Simulation summary

## Fe3CoPtNi7 [Pmmm, No. 47]
v2-sregTM results
magnetization M: 1.31 μB per atom

## Zn2Ni12CuAg [Cmmm, No. 65], under biaxial strain of -1.5% in the (001) plane
GGA-PBEsol results
magnetization M: 0.30 μB per atom

## CsK2RhO2 [I4/mmm, No. 139]
mBJ results
magnetization M: 0.33 μB per atom

## UPtIn [P-62m]
r2SCAN meta-GGA results
magnetization M: 0.82 μB per atom
experiment: saturation moment per atom 0.0833 μB (Fe2P type, polycrystal, 4.2 K, spontaneous moment)

## Ba2NbMoO6 [Fm-3m, No. 225], at 20 gigapascals
HSE06 hybrid DFT results
remark: not the ground state
magnetization M: 0.01 μB per atom

## NiBiF5 [C2/c, No. 15], 90° spiral magnetic order
LDA+U results
magnetization M: 0.00 μB per atom

## NbCo6Cu5 [Cmmm, No. 65]
HISS results
remark: doubtful: it relaxed to a cell whose proportions differ from the given one's by over 8%
magnetization M: 0.84 μB per atom

## Co4RhNiAl6 [Imm2, No. 44], -1% strain applied along the [001] axis
r2SCAN meta-GGA results
magnetization M: 0.19 μB per atom

## ErMg2La [Fm-3m, No. 225]
DFT-LDA results
magnetization M: 0.60 μB per atom

## Co2In3 [P-3m1, No. 164]
PBEsol+SOC results
magnetization M: 0.14 μB per atom

## rock salt nickel oxide, under biaxial strain of +1.6% in the (001) plane
WC results
remark: not the ground state
magnetization M: 0.83 μB per atom

## Mo2AuSe4 [Fd-3m, No. 227]
r2SCAN+SOC results
remark: not the ground state
magnetization M: 0.71 μB per atom

## Co9ZnGa2 [P4/mmm, No. 123], under biaxial strain of -3% in the (001) plane
GGA-PBEsol results
magnetization M: 1.02 μB per atom

## Fe9Co2Mn [P4/mmm, No. 123]
TASK results
magnetization M: 2.71 μB per atom

## Ti2WCr3 [P4/mmm, No. 123]
DFT-LDA results
magnetization M: 0.00 μB per atom

## Na3RhO4 [I4/mmm]
AM05 results
magnetization M: 0.25 μB per atom